Calculated properties

Zr(cyclo[CCHCHCHCH])(N(CH3)2)3 adsorbed on Si-terminated ZrSi2(021) (axes c < a < b) / rev-vdW-DF2 (remark: some starts fell apart, so it may be short-lived) / shortest Zr–Si bond length between adsorbate and surface: 2.97 Å / shortest adsorbate-surface Zr-Zr bond length: 3.35 Å / shortest N–Si bond length between adsorbate and surface: 1.91 Å / shortest C–Si bond length between adsorbate and surface: 1.95 Å / shortest C–Zr bond length between adsorbate and surface: 2.64 Å / longest zirconium-nitrogen bond length in the adsorbate: 2.35 Å